Computed values

- BiGaO3 (bismuth gallium oxide) (space group Cm): r²SCAN+D3(BJ)-ATM (remark: without LO-TO splitting) top zone-centre optical mode 655 cm^-1